rev-vdW-DF2 predicts that the band of the O-H stretch of OH bonded to Si (2 modes per cell) at the reacting site after the step La-O-H* + HfCl4 → La-O-HfCl3* + HCl (earlier: LaCp3 binds at O-H and loses Cp as CpH, then H2O replaces the grafted group's Cp with OH, releasing CpH (twice)) on (101) surface of α-cristobalite SiO2 with 4.9 Q³ silanols/nm² (A_cell = 1.6 nm²) (remark: not checked against measurements; the product may have lower forms) has an IR intensity per cell with the field normal to the surface of 17 km/mol.